According to DFT (PBEsol), tetragonal Al3BN2P2 (P-4m2, tetragonal) (under uniaxial strain of +1.6% in the [001] direction) has a ΘD (elastic) of 795.1 K.